{"compound": "BiSbSe3", "space_group": "P21/m, monoclinic", "method": "PBE+D3(BJ)", "remark": "doubtful", "isotropic shear modulus μ (Hill approximation) [GPa]": 23.78, "Young's modulus (Voigt–Reuss–Hill average) [GPa]": 58.71, "Voigt-Reuss-Hill Poisson ratio ν_VRH": 0.235}
{"compound": "cubic BaCl2", "method": "PBE", "isotropic shear modulus μ (Hill approximation) [GPa]": 11.64, "Young's modulus (Voigt–Reuss–Hill average) [GPa]": 30.81, "stiffness matrix element C11 [GPa]": 50.75, "stiffness matrix element C12 [GPa]": 18.29, "stiffness matrix element C44 [GPa]": 9.30}
{"compound": "wurtzite InSb", "method": "PBEsol", "remark": "doubtful", "isotropic shear modulus μ (Hill approximation) [GPa]": 18.89, "Young's modulus (Voigt–Reuss–Hill average) [GPa]": 49.41, "stiffness matrix element C11 [GPa]": 69.31, "stiffness matrix element C12 [GPa]": 35.05, "stiffness matrix element C13 [GPa]": 22.79, "stiffness matrix element C33 [GPa]": 85.35, "observed": "InSb (F-43m): shear modulus 23 GPa (isotropic average); InSb (zincblende, F-43m): Young's modulus 61.9 GPa (isotropic polycrystal average)"}
{"compound": "ScAlN2", "space_group": "P3m1, trigonal", "method": "PBE", "isotropic shear modulus μ (Hill approximation) [GPa]": 65.06, "Young's modulus (Voigt–Reuss–Hill average) [GPa]": 171.5, "stiffness matrix element C11 [GPa]": 261.2, "stiffness matrix element C12 [GPa]": 113.0, "stiffness matrix element C13 [GPa]": 120.1}
{"compound": "Ti2HfCN2", "space_group": "C2/c", "method": "PET-MAD-S 1.6 (machine-learned potential)", "isotropic shear modulus μ (Hill approximation) [GPa]": 159.2, "Young's modulus (Voigt–Reuss–Hill average) [GPa]": 390.5, "maximum zone-centre phonon frequency ω_max of the modelled cell [cm-1]": 663.4, "ΔE vs. Imm2 order [meV per atom]": -3.215}
{"compound": "Au", "method": "SevenNet-0 (machine-learned potential)", "isotropic shear modulus μ (Hill approximation) [GPa]": 7.97, "Young's modulus (Voigt–Reuss–Hill average) [GPa]": 23.46, "stiffness matrix element C11 [GPa]": 143.6, "stiffness matrix element C12 [GPa]": 130.4, "stiffness matrix element C44 [GPa]": 9.01, "Voigt-Reuss-Hill Poisson ratio ν_VRH": 0.471, "observed": "shear modulus 28 GPa (fcc, 293 K), Young's modulus 78.5 GPa (fcc), C11 191 GPa (cubic, 298 K), C12 164 GPa (single crystal, 298 K, adiabatic), C44 42 GPa (cubic, single crystal, 296.5 K), Poisson's ratio 0.44 (annealed)"}
{"compound": "MgGeO3", "space_group": "R-3, rhombohedral", "system": "in the MgTiO3 lattice", "method": "PET-OMat-S (machine-learned potential)", "isotropic shear modulus μ (Hill approximation) [GPa]": 78.11, "Young's modulus (Voigt–Reuss–Hill average) [GPa]": 195.8, "stiffness matrix element C11 [GPa]": 285.4, "stiffness matrix element C12 [GPa]": 98.40, "stiffness matrix element C13 [GPa]": 52.92, "stiffness matrix element C33 [GPa]": 227.7}
{"compound": "Ag3Sn", "space_group": "Pm-3m", "method": "SevenNet-l3i5 (machine-learned potential)", "isotropic shear modulus μ (Hill approximation) [GPa]": 10.09, "Young's modulus (Voigt–Reuss–Hill average) [GPa]": 28.95, "stiffness matrix element C11 [GPa]": 89.59, "stiffness matrix element C12 [GPa]": 65.71, "stiffness matrix element C44 [GPa]": 9.02, "Voigt-Reuss-Hill Poisson ratio ν_VRH": 0.434, "observed": "Ag3Sn (Pmmn): Young's modulus 78.9 GPa (nanoindentation)"}
{"compound": "Zn2SeTe", "space_group": "R3m", "method": "PBE", "isotropic shear modulus μ (Hill approximation) [GPa]": 21.61, "Young's modulus (Voigt–Reuss–Hill average) [GPa]": 56.48, "stiffness matrix element C11 [GPa]": 81.72, "stiffness matrix element C12 [GPa]": 36.11, "stiffness matrix element C13 [GPa]": 27.24}
{"compound": "La3GdO6", "space_group": "P3m1", "method": "MACE-MPA-0 (machine-learned potential)", "isotropic shear modulus μ (Hill approximation) [GPa]": 25.87, "Young's modulus (Voigt–Reuss–Hill average) [GPa]": 72.09, "stiffness matrix element C11 [GPa]": 187.5, "stiffness matrix element C12 [GPa]": 120.5, "stiffness matrix element C13 [GPa]": 75.53, "stiffness matrix element C33 [GPa]": 133.7}
{"compound": "BiIn2GaO6", "space_group": "R3, rhombohedral", "method": "MACE-MPA-0 (machine-learned potential)", "isotropic shear modulus μ (Hill approximation) [GPa]": 51.49, "Young's modulus (Voigt–Reuss–Hill average) [GPa]": 136.6, "stiffness matrix element C11 [GPa]": 232.4, "stiffness matrix element C12 [GPa]": 127.0, "stiffness matrix element C13 [GPa]": 80.14, "stiffness matrix element C33 [GPa]": 170.0}
{"compound": "AlCo", "space_group": "Pm-3m, cubic", "system": "in the TiCo lattice", "method": "PET-OMat-S (machine-learned potential)", "isotropic shear modulus μ (Hill approximation) [GPa]": 60.79, "Young's modulus (Voigt–Reuss–Hill average) [GPa]": 151.2, "stiffness matrix element C11 [GPa]": 145.1, "stiffness matrix element C12 [GPa]": 75.00, "stiffness matrix element C44 [GPa]": 87.89, "Voigt-Reuss-Hill Poisson ratio ν_VRH": 0.244, "observed": "unstrained AlCo (B2, Pm-3m): Young's modulus 294 GPa"}
{"compound": "Ga6As", "space_group": "R-3m", "method": "PET-OMAD-S (machine-learned potential)", "isotropic shear modulus μ (Hill approximation) [GPa]": 21.54, "Young's modulus (Voigt–Reuss–Hill average) [GPa]": 55.49, "stiffness matrix element C11 [GPa]": 78.99, "stiffness matrix element C12 [GPa]": 33.90, "stiffness matrix element C13 [GPa]": 25.68, "stiffness matrix element C33 [GPa]": 66.94}
{"compound": "In8Te3Se3S2", "space_group": "Pm, monoclinic", "method": "SevenNet-l3i5+D3(BJ) (machine-learned potential)", "isotropic shear modulus μ (Hill approximation) [GPa]": 10.24, "Young's modulus (Voigt–Reuss–Hill average) [GPa]": 27.00, "Voigt-Reuss-Hill Poisson ratio ν_VRH": 0.319}
{"compound": "zinc-blende CdSe", "space_group": "F-43m", "method": "SevenNet-l3i5 (machine-learned potential)", "isotropic shear modulus μ (Hill approximation) [GPa]": 13.75, "Young's modulus (Voigt–Reuss–Hill average) [GPa]": 37.40, "E − EWZ [meV per atom]": -6.40, "observed": "CdSe (F-43m): Young's modulus 53 GPa (film, on GaSb (211)B substrate, nanoindentation); CdSe (P63mc): shear modulus 15.3 GPa"}
{"compound": "Sc2YN3", "space_group": "C2/m, monoclinic", "method": "PET-MAD-S 1.6 (machine-learned potential)", "isotropic shear modulus μ (Hill approximation) [GPa]": 140.3, "Young's modulus (Voigt–Reuss–Hill average) [GPa]": 328.9}